Simulation summary

With GLLB-SC, we obtain for Cd₃Zn₃S₅Te (P3m1) a hole conductivity effective mass (directional harmonic mean) of 0.312 m_0.